With r²SCAN, we obtain for orthorhombic ZrHf2YN4 [No. 74] a plasma frequency of 6.15 eV, a rms Fermi velocity of 8.30 ×10⁵ m/s, a resistivity times mean free path of 11.4 ×10⁻¹⁶ Ω m², a lowest plasma frequency of 5.80 eV, a highest plasma frequency of 6.64 eV and a resistivity times mean free path along best axis of 10.1 ×10⁻¹⁶ Ω m².
Calculations on triclinic Mn8CrZr3 [No. 1] with r²SCAN yield a resistivity times mean free path along worst axis of 50.0 ×10⁻¹⁶ Ω m² and a spin polarisation of current of 15 %.
Calculations on monoclinic Ta2TiIn2Se6 [No. 12] with r2SCAN+rVV10 yield a wavelength (dip in reflectance) of 430 nm and a reflectance (dip in reflectance) of 31 %.
Calculations on orthorhombic GaPtYLa [No. 38] with r²SCAN yield a unscreened plasma energy of free electrons of 3.08 eV, a least unscreened plasma energy over polarisations of 2.34 eV, a lowest plasmon of 12.48 eV, a plasmonic quality −ε1/ε2 at 633 nm of 0.23, a sunlight absorbed by an opaque piece of 43 % and a daylight through a 10 nm film of 36 %.